According to DFT-LDA, MoTlF6 in Fm-3m has a net magnetic moment of 0.12 μB/atom. At the HSE06 hybrid DFT level, NpSi in P21/m (+1.5% biaxial strain in the (100) plane) shows a density of states within about 0.4 eV of the Fermi level of 0.624 states/eV per atom and a largest spin moment on one atom of 3.662 μB. At the r2SCAN meta-GGA level, TiNb3Ga4 in Pmm2, orthorhombic shows a volume of 16.4 Å³/atom. According to GGA-PBEsol, Ta2Sb2SO in P-1, triclinic has a density of 9.175 g/cm³, a mean distance to the nearest neighbour of 2.360 Å, a lattice constant a of 6.055 Å, a lattice constant b of 6.288 Å, a lattice constant c of 6.453 Å and a mean distance from the Sb site to its 4 nearest neighbours of 2.967 Å. At the GGA-PBEsol level, FeIr4 in C2/m (-2% biaxial strain in the (001) plane) shows a lattice constant a of 8.272 Å, a lattice constant b of 3.713 Å, a lattice constant c of 5.928 Å, a density of 20.80 g/cm³, a mean distance to the nearest neighbour of 2.608 Å and a shortest distance from Fe to its first shell of neighbours of 2.606 Å. According to HSE06 hybrid DFT, Ag2ZnSnS4 in P2, monoclinic has a calculated band gap of 0.00 eV. At the PET-OMat-S (machine-learned potential) level, In4Al3P6As in R3m, rhombohedral shows a formation energy of -0.36 eV/atom. According to BEEF-vdW, TiGeO4 in I-4, tetragonal has a mean electron effective mass of 2.47 m_e. At the GGA-PBEsol level, Sc2N3 in P-3m1, trigonal (remark: doubtful) shows a density of states within about 0.2 eV of the Fermi level of 0.944 states/eV per atom. At the LAK level, SnGe2Si2 in Imm2 shows a calculated band gap of 0.49 eV. According to GGA-PBEsol, BiNiO3 in R3c, rhombohedral (ε_[0001] = +2%, uniaxial) has an energy relative to the unstrained cell of 1.521 meV/atom and a uniaxial stress, positive in tension of 2.470 GPa. At the r2SCAN meta-GGA level, PbHg4Se2Te3 in I-4m2, tetragonal shows a density of 7.305 g/cm³, a mean distance to the nearest neighbour of 2.794 Å, a lattice constant a of 4.594 Å, a lattice constant c of 33.40 Å and a mean distance from the Hg site to its 4 nearest neighbours of 2.775 Å. According to rVV10, TiZrVTe6 in Cm (on the lattice of HfZrVTe6) has a net magnetic moment of 0.18 μB/atom. At the DFT-LDA level, HfZr2Cu in P4/mmm, tetragonal shows a volume of 18.6 Å³/atom. At the MACE-MPA-0 (machine-learned potential) level, IrCoGe2Si2 in R-3m shows a lowest optical phonon at the zone centre (negative if imaginary) of 78.23 cm⁻¹. According to rigid-ion Morse (force field), NiCr2SnO6 in R3, rhombohedral has a shear modulus (Hill average) of 100.2 GPa, a Young's modulus (Hill average) of 258.4 GPa, an elastic constant C11 of 346.6 GPa, an elastic constant C12 of 146.7 GPa, an elastic constant C13 of 136.3 GPa and an elastic constant C33 of 316.6 GPa.